[DFT (PBEsol)] otherwise H-terminated Si(001)-2×1, band of the symmetric B-H stretch of BH2 bonded to Ge and Si (one mode per cell) at the reacting site after the step BH3(g) → BH2* + H* (at the two atoms of one dimer (bare Si and bare Ge)), supercell cross-section 2.4 nm² (remark: the product may have lower forms): average bond length for the stretching mode = 1.214 Å
[DFT (PBEsol)] amorphous SiO2 with 4.1 OH per nm², band of the Hf-N stretch of N bonded to two C and Hf (mixed with the rock of CH3 bonded to C; skeletal bend at N bonded to two C and Hf; the higher in wavenumber of 2 such; one mode per cell) at the reacting site before the step O-H* + O-Hf(NEtMe)3* → (O)2Hf(NEtMe)2* + HNEtMe (earlier: Hf(NEtMe)4 binds at O-H and loses NEtMe as HNEtMe), 1.5 nm² cell (remark: one small patch, and a learned potential made the glass): average bond length for the stretching mode = 2.005 Å